DFT results

Calculations on Co10Ni3Pt3 [Imm2] with MACE-MPA-0 (machine-learned potential) yield an enthalpy of formation of -0.02 eV atom⁻¹.